La2FeCoO6 [R-3] was studied in PBEsol (remark: doubtful: the cell and its end members may not have kept one structure), where its ΔH_mix relative to LaCoO3 (R-3c) and LaFeO3 (R-3c) equals -25.98 meV atom⁻¹.